Calculated properties

compound  symmetry  system  functional  result
Mg8PSe7  Imma  middle pair  PBEsol+SOC  total spin magnetic moment of the cell 1.997 Bohr magnetons; maximum atom-resolved spin moment 0.296 Bohr magnetons; maximum absolute m_orb over all atomic sites 0.002 Bohr magnetons
Mn₂Ag₂AlS₆  C2/m  (010) face, d_slab = 10.1 Å  HSE06 hybrid DFT  ionization energy 5.9 eV